formula  symmetry  system  functional  remark  result
Sr2Mg2Zn3CuSi4  Cm  -  PET-OMat-S (machine-learned potential)  -  transverse sound velocity vt of the polycrystalline aggregate 2.436 km/s; Debye temperature (elastic) 299.3 K
Ag8SiGe3S12  P1  -  r2SCAN  -  volume 22.0 Å3/atom
Bi2SSe2  -  neutral Se vacancy (6-fold site) in a sheet, 35-atom cell  GAM  doubtful  ionization energy 5.68 eV
ReAl₁₂ (001)  #204  7.5 Å thick film  HSE06  doubtful: it includes the strain energy of another functional's geometry  γ_surf 1.26 J/m^2
In₂HfSe₃  #11  neutral Hfᵢ, 48 atoms per supercell  rVV10  doubtful: the moment doesn't fit the electron count, so bands are partly filled on this k-mesh  theoretical HOMO-LUMO energy gap ΔEHL 0.000 eV
In2Ga2S3Se3  C2  -  HSE06  doubtful  theoretical bandgap 0.62 eV
SrCuP  #187  neutral Cu_{P}, 24-atom supercell, referenced to the pure elements  PBEsol  -  formation energy E_f 3.09 eV
PtCu₃Al  #160  neutral Vac_{Cu} (next to 3 Al, 6 Cu and 3 Pt), 35 atoms per supercell  r2SCAN+SOC  -  mean density of states in a window of roughly ±0.4 eV centred on EF 0.386 states/eV per atom
IrCo₃Ni (112̄0)  #160  3.8 Å thick film  BEEF-vdW  -  mean density of states in a window of roughly ±0.2 eV centred on EF 1.413 states/eV per atom; spin polarisation near the Fermi level -49.67 %; largest on-site spin moment 1.912 Bohr magnetons
Rb₅Cl₄I (100)  #12  13.7 Å thick film  HSE06  -  CBM depth below vacuum 0.99 eV
Ba2Zn  I4/mmm  (110) surface, 5.7 Å film  LDA  -  WF 1.05 eV
NiSiO₃  #15  -  r2SCAN  doubtful  conduction-band effective mass 8.37 m₀
Ga₃N₂P (100)  #44  10.2 Å thick film  HSE06  -  CBM depth below vacuum 3.55 eV
Al₂SeSTe  #9  -  r2SCAN  -  median optical transition energy 6.061 eV
In2Al2N3P  Pm  neutral Al vacancy (next to 3 N and 1 P), 32-atom cell, from the pure elements  vdW-DF  doubtful: it includes the strain energy of another functional's geometry  formation energy E_f 2.38 eV
La₂FeAlO₆  #12  Cd_{Fe}, 1/4 substitution  HSE06  not the ground state  unit-cell edge length a 9.561 Å; cell length b 5.453 Å; cell parameter along the c axis 5.518 Å; average bond length at the dopant site (6 nearest neighbors) 2.193 Å; volumetric strain based on volume per atom 2.608 %